DFT results

compound	symmetry	case	method	remark	result
Rb2Sc2Bi2Te (rubidium scandium bismuth telluride)	I4/mmm	-	HSE06	-	mean density of states in a window of roughly ±0.2 eV centred on EF 0.139 states/eV per atom
ordered Ge1.5Si0.5C	Cm	at 2.5 gigapascals	r2SCAN	-	mean density of states in a window of roughly ±0.2 eV centred on EF 0.059 states/eV per atom
Hf2VNiSi4 (hafnium vanadium nickel silicide)	Pmm2	in the unit cell of Hf2TiNiSi4	r2SCAN	-	mean density of states in a window of roughly ±0.2 eV centred on EF 0.552 states/eV per atom
Mo2InC (molybdenum indium carbide)	R3m	-	GAM	-	mean density of states in a window of roughly ±0.2 eV centred on EF 0.613 states/eV per atom; mean magnitude of the group velocity on the Fermi surface 4.251 10⁵ m/s
intermetallic Sc5Pt4Ga	P4/mmm	-	AM05	doubtful	mean density of states in a window of roughly ±0.2 eV centred on EF 0.600 states/eV per atom
Pd5PbGe (palladium lead germanide)	P4/mmm	-	PBEsol+SOC	-	mean density of states in a window of roughly ±0.2 eV centred on EF 0.143 states/eV per atom
intermetallic TaPtNi2Al4	R3m	-	PBEsol	-	mean density of states in a window of roughly ±0.2 eV centred on EF 0.318 states/eV per atom
LaNiGe (lanthanum nickel germanide)	P63/mmc	-	HSE06	-	mean density of states in a window of roughly ±0.2 eV centred on EF 0.607 states/eV per atom
L12 Cu3Ag	-	-	WC	-	mean density of states in a window of roughly ±0.2 eV centred on EF 0.308 states/eV per atom
intermetallic WIrNi2	I4/mmm	-	PBEsol	doubtful: the average over energy may be far from the value at the Fermi level itself, and can even change the other way	mean density of states in a window of roughly ±0.2 eV centred on EF 0.802 states/eV per atom
intermetallic InBi	P4/nmm	biaxially strained by -3.6% in the (100) plane, cell otherwise fixed	r2SCAN	doubtful	mean density of states in a window of roughly ±0.2 eV centred on EF 0.213 states/eV per atom; mean magnitude of the group velocity on the Fermi surface 6.801 10⁵ m/s; strain energy 18.98 meV per atom
Mo2VSi2 (molybdenum vanadium silicide)	P4/mbm	ε_biax = -2.4% in the (001) plane	PBEsol	-	mean density of states in a window of roughly ±0.2 eV centred on EF 0.841 states/eV per atom; strain energy 14.98 meV per atom; average of the two in-plane principal stresses (tension taken as positive) -6.894 GPa